Simulation summary

compound  space group  case  method  remark  result
Au2HgSnSeTe3  Cm  -  DFT (PBEsol)  -  density of electronic states g(E) within roughly 0.2 eV on either side of the Fermi level 0.156 states/eV per atom; GH 13.21 GPa; E_VRH 36.27 GPa; VRH Poisson's ratio 0.373; longitudinal acoustic velocity (polycrystalline average) 2.884 km/s; speed of sound (shear waves, polycrystal) 1.298 km/s
AuIn2  Fm-3m  -  optB88-vdW  -  density of electronic states g(E) within roughly 0.2 eV on either side of the Fermi level 0.349 states/eV per atom; average vF 11.97 10⁵ m/s
TiCu3  Pmmn  -  r2SCAN meta-GGA  -  density of electronic states g(E) within roughly 0.2 eV on either side of the Fermi level 0.617 states/eV per atom
Y4AgGa  P4/mmm  -  WC  -  density of electronic states g(E) within roughly 0.2 eV on either side of the Fermi level 1.311 states/eV per atom
TaRuAl  I4mm  -  DFT (PBEsol)  -  density of electronic states g(E) within roughly 0.2 eV on either side of the Fermi level 0.445 states/eV per atom; average vF 3.166 10⁵ m/s; GH 97.08 GPa; E_VRH 251.2 GPa; c11 347.0 GPa; c12 118.7 GPa
Nb2Mo4IrGa  Pm  -  DFT-LDA  -  density of electronic states g(E) within roughly 0.2 eV on either side of the Fermi level 1.114 states/eV per atom
W2Al  I4/mcm  -  DFT (PBEsol)  -  density of electronic states g(E) within roughly 0.2 eV on either side of the Fermi level 0.626 states/eV per atom; GH 111.7 GPa; E_VRH 290.7 GPa; c11 362.8 GPa; c12 221.0 GPa; c13 154.9 GPa
HfCuSn  F-43m  -  optB88-vdW  -  density of electronic states g(E) within roughly 0.2 eV on either side of the Fermi level 0.519 states/eV per atom; average vF 5.475 10⁵ m/s
Mo3Ir  Pm-3n  -  HSEsol  -  density of electronic states g(E) within roughly 0.2 eV on either side of the Fermi level 0.802 states/eV per atom
MgLaZn2Ge2  P-3m1  -  SCAN  -  density of electronic states g(E) within roughly 0.2 eV on either side of the Fermi level 0.305 states/eV per atom
Ca4Pd4ZnAg  C2/m  -  optB86b-vdW  -  density of electronic states g(E) within roughly 0.2 eV on either side of the Fermi level 0.390 states/eV per atom
Gd2BiO2  I4/mmm  -  DFT (PBEsol)  -  density of electronic states g(E) within roughly 0.2 eV on either side of the Fermi level 0.140 states/eV per atom; spin polarisation near the Fermi level -10.67 %; largest single-site spin moment (m_max) 6.830 μ_B
V4GePN2  P-6m2  -  HISS  -  density of electronic states g(E) within roughly 0.2 eV on either side of the Fermi level 0.446 states/eV per atom
Hg2GeSiBi4  I-4  -  r2SCAN meta-GGA  -  density of electronic states g(E) within roughly 0.2 eV on either side of the Fermi level 0.133 states/eV per atom
Cd4SnSe2Te3  R3m  -  TASK  -  density of electronic states g(E) within roughly 0.2 eV on either side of the Fermi level 0.126 states/eV per atom
TiRu5Si4  P4/mmm  -  WC  -  density of electronic states g(E) within roughly 0.2 eV on either side of the Fermi level 0.211 states/eV per atom
Ni2Ga2Sn  P-3m1  -  r2SCAN+rVV10  -  density of electronic states g(E) within roughly 0.2 eV on either side of the Fermi level 0.247 states/eV per atom
TaWMo2N4  P-3m1  at 6 GPa  DFT-LDA  -  density of electronic states g(E) within roughly 0.2 eV on either side of the Fermi level 0.321 states/eV per atom
HfCuZn2  F-43m  -  HSE06 hybrid DFT  -  density of electronic states g(E) within roughly 0.2 eV on either side of the Fermi level 0.274 states/eV per atom; average vF 8.682 10⁵ m/s; GH 44.26 GPa; E_VRH 117.8 GPa; c11 148.7 GPa; c12 99.83 GPa
EuC2  I4/mmm  -  DFT (PBEsol)  doubtful: the average over energy may be far from the value at the Fermi level itself, and can even change the other way  density of electronic states g(E) within roughly 0.2 eV on either side of the Fermi level 2.200 states/eV per atom; average vF 0.702 10⁵ m/s; spin polarisation near the Fermi level 94.32 %
Rh2PdAl  P4/mmm  -  WC  -  density of electronic states g(E) within roughly 0.2 eV on either side of the Fermi level 0.776 states/eV per atom; average vF 4.261 10⁵ m/s
Co2HfGa  P4/mmm  +3% biaxial strain in the (001) plane, other dimensions held  BLYP  -  density of electronic states g(E) within roughly 0.2 eV on either side of the Fermi level 0.908 states/eV per atom; average vF 2.447 10⁵ m/s
T′-La2CuO4  I4/mmm  +3% biaxial strain in the (110) plane  DFT (PBEsol)  -  density of electronic states g(E) within roughly 0.2 eV on either side of the Fermi level 0.121 states/eV per atom; strain energy 21.23 meV atom⁻¹; mean in-plane normal stress in the tension-positive convention 7.776 GPa
Mo2RhS2Se4  P3m1  -  PBEsol+SOC  -  density of electronic states g(E) within roughly 0.2 eV on either side of the Fermi level 0.282 states/eV per atom